DFT results

| Crystal | Symmetry | Theory | Result |
|---|---|---|---|
| Ba2SrWO6 | C2/m, No. 12 | vdW-DF | formation energy -3.16 eV atom⁻¹ |
| K4ZnSb2 | R-3m, No. 166 | vdW-DF-cx | average volume per atom 42.1 Å3/atom |